First-principles data

compound & case & functional & remark & energy of mixing from Pt4SeS7 and Zr4SeS7 as such sheets [meV/atom] \\
\hline
Pt$_3$ZrSeS$_7$ & freestanding sheet & GFN1-xTB (tight binding) & doubtful: the cell and its end members may not have kept one structure & -113.1 \\